{"compound": "(101̄7) ilmenite-type CuVO₃ surface", "space_group": "R3̄", "method": "DFT (r2SCAN)", "surface energy σ [J/m^2]": 0.62}
{"compound": "(1 0 0) Zn₂SiO₄ phase III surface", "method": "DFT (r2SCAN)", "surface energy σ [J/m^2]": 0.96}
{"compound": "Ba4P2S", "space_group": "I-42d", "system": "(211) surface", "method": "r2SCAN+rVV10", "remark": "perhaps lowered by a distortion", "surface energy σ [J/m^2]": 0.68}
{"compound": "(0001) Li₂RuNbO₆ surface", "space_group": "R3", "method": "DFT (r2SCAN)", "surface energy σ [J/m^2]": 1.21}
{"compound": "(3 1 0) spinel MgSc₂Se₄ surface", "method": "DFT (r2SCAN)", "surface energy σ [J/m^2]": 0.65}
{"compound": "Bi6RuO12", "space_group": "P-1", "system": "(10-1) surface", "method": "DFT (r2SCAN)", "surface energy σ [J/m^2]": 0.31}
{"compound": "Ba3Mn2As2Te2", "space_group": "Pnma", "system": "(110) surface", "method": "r2SCAN+rVV10", "surface energy σ [J/m^2]": 0.62}
{"compound": "(0 0 1) WGe₂ surface", "space_group": "Pnma", "method": "DFT (r2SCAN)", "surface energy σ [J/m^2]": 1.88}
{"compound": "(1 0 3̄) V₈MoGe surface", "space_group": "P2/m", "method": "DFT (r2SCAN)", "surface energy σ [J/m^2]": 2.38}
{"compound": "(112̄3) Sm₂Cr₂Co₁₅ surface", "space_group": "R3̄m", "method": "DFT (r2SCAN)", "surface energy σ [J/m^2]": 1.85}
{"compound": "(0001) AcVGe₃ surface", "space_group": "P6₃/mmc", "method": "DFT (PBEsol)", "surface energy σ [J/m^2]": 1.33}
{"compound": "(0 0 1) Sr₈CoBi₃N₃ surface", "space_group": "P4/mmm", "method": "r2SCAN+rVV10", "surface energy σ [J/m^2]": 0.76}
{"compound": "(0 0 1) BaHgICl surface", "space_group": "P4/nmm", "method": "DFT (r2SCAN)", "surface energy σ [J/m^2]": 0.05}
{"compound": "(101̄4) MnTiO₃ surface", "space_group": "R3c", "method": "r2SCAN+U", "remark": "may be polar", "surface energy σ [J/m^2]": 1.73}
{"compound": "(1 1 0) Tl₂BeSnTe₄ surface", "space_group": "I4̄2m", "method": "r2SCAN+rVV10", "surface energy σ [J/m^2]": 0.30}
{"compound": "(2 1 0) NaCdBi surface", "space_group": "F4̄3m", "method": "r2SCAN+rVV10", "surface energy σ [J/m^2]": 0.55}
{"compound": "(0 0 1) Na₆Li₆Hf₄Ti₃S₁₈ surface", "space_group": "P1̄", "method": "DFT (r2SCAN)", "surface energy σ [J/m^2]": 0.28}
{"compound": "Co8B", "space_group": "Fm-3m", "system": "(100) surface", "method": "DFT (r2SCAN)", "surface energy σ [J/m^2]": 2.20}
{"compound": "Fe2Ni", "space_group": "Pnma", "system": "(013) surface", "method": "DFT (r2SCAN)", "surface energy σ [J/m^2]": 2.31}
{"compound": "(0001) Cd₄TlAs₃ surface", "space_group": "R3̄m", "method": "DFT (r2SCAN)", "surface energy σ [J/m^2]": 0.20}
{"compound": "(101̄1) Ta₃CN surface", "space_group": "P3m1", "method": "DFT (r2SCAN)", "surface energy σ [J/m^2]": 2.32}
{"compound": "(0 0 1) WP surface", "space_group": "I4₁md", "method": "DFT (r2SCAN)", "surface energy σ [J/m^2]": 1.92}
{"compound": "LaTiN2", "space_group": "P4/nmm", "system": "(102) surface", "method": "DFT (r2SCAN)", "surface energy σ [J/m^2]": 1.25}
{"compound": "(1 1 0) BaSb₂Te₄ surface", "space_group": "P2₁/c", "method": "DFT (r2SCAN)", "surface energy σ [J/m^2]": 0.28}
{"compound": "(112̄0) MgAlNbWN₄ surface", "space_group": "P3m1", "method": "DFT (r2SCAN)", "surface energy σ [J/m^2]": 2.86}
{"compound": "(1 0 0) Fe₃Ni₂₄Ge₄Sb surface", "space_group": "Pm3̄m", "method": "DFT (r2SCAN)", "surface energy σ [J/m^2]": 2.28}
{"compound": "(0 1 0) Bi₂RuO₆ surface", "space_group": "C2/c", "method": "DFT (r2SCAN)", "remark": "perhaps lowered by a distortion", "surface energy σ [J/m^2]": 0.78}
{"compound": "(0001) Fe₃Ni surface", "space_group": "P6₃/mmc", "method": "DFT (r2SCAN)", "surface energy σ [J/m^2]": 2.18}
{"compound": "(2 1 0) zinc blende LiBr surface", "method": "DFT (r2SCAN)", "surface energy σ [J/m^2]": 0.30}
{"compound": "(1 0 0) KFeSe₂ surface", "space_group": "C2/c", "method": "r2SCAN+rVV10", "surface energy σ [J/m^2]": 0.47}
{"compound": "(112̄1) Ti₂Cu₃Al surface", "space_group": "P6₃/mmc", "method": "DFT (r2SCAN)", "surface energy σ [J/m^2]": 2.09}
{"compound": "(3 3 1) Fr₂Te surface", "space_group": "Fm3̄m", "method": "r2SCAN+rVV10", "surface energy σ [J/m^2]": 0.21}